{"compound": "cubic magnesium mercury sulfide (Mg3HgS4)", "space_group": "P-43m", "system": "Al on the Mg site (Al_{Mg}), in the growth that favours it most", "method": "r2SCAN with HSE06 band edges", "ΔEf(q = +1) with the Fermi energy at the VBM [eV]": -1.80, "ΔEf(q = 0) with the Fermi energy at the VBM [eV]": 1.14, "ΔEf(q = -1) with the Fermi energy at the VBM [eV]": 4.41}
{"compound": "hexagonal W3Se4S2", "space_group": "P-6m2", "system": "N on the S site (N_{S})", "method": "r2SCAN+rVV10 with HSE06 band edges", "remark": "The perfect crystal gains by a distortion that a defect or a carrier set off in another calculation, so it is probably unstable at 0 K, and these numbers are for the undistorted form", "number of unpaired electrons (q = 0)": 1, "number of unpaired electrons (q = -1)": 0.00}